First-principles data

Crystal & Case & Functional & Remark & Fermi level, counted upwards from the conduction band minimum, at which the ion takes two electrons and parts into a neutral O vacancy and a distant ion (charge +1) [eV] \\
\hline
F-doped amorphous In-Ga-O (one F_O, In:Ga = 3:1) & at an O site originally bonded to Ga at 2.01 Å, In at 2.07 Å, In at 2.08 Å, In at 2.28 Å & HSE06 (relaxed in HSE06) & a learned potential made the glass; not checked against measurements; one site in one model & 0.58 \\
single F-for-O substitution in an amorphous oxide with cation composition In:Ga:Zn = 5:1:3 & at an O site originally bonded to Zn at 1.90 Å, Zn at 2.10 Å, In at 2.11 Å, In at 2.15 Å & DD-PBE0 & a learned potential made the glass; not checked against measurements; one site in one model & 0.48 \\